Simulation summary

At the PET-OMat-S (machine-learned potential) level, Nb<sub>4</sub>Mo<sub>3</sub>Ru<sub>2</sub> (P-3m1) shows a VRH shear modulus G of 88.09 GPa, a Hill-averaged Young's modulus of 233.8 GPa, a C11 of 338.9 GPa, a C12 of 162.8 GPa, a C13 of 177.9 GPa and a C33 of 312.2 GPa. According to hybrid DFT (HSE06), the point defect Cd<sub>Ti</sub> in ilmenite-type magnesium titanate (doped with 25% cadmium) (remark: doubtful: two programs disagree under PBEsol) has an average nearest-neighbor distance at the 6-coordinate dopant site of 2.193 angstrom.